r²SCAN + transition-state theory with a kT/h prefactor gives V_O near the a-SiO2/β-Ga2O3(-201) interface (5.1 Å into the amorphous SiO2 from interface 1, total charge 0, reaction: Si-Si + a free H atom → Si• + H-Si, or a bridge of H) (remark: one path at one site in one model; not checked against measurements) a decadic logarithm of the ZPVE-corrected rate constant of the reverse reaction in s⁻¹ at 125 °C of -1.0 and a decadic logarithm of the ZPVE-corrected rate constant of the reverse reaction in s⁻¹ at 400 °C of 4.9.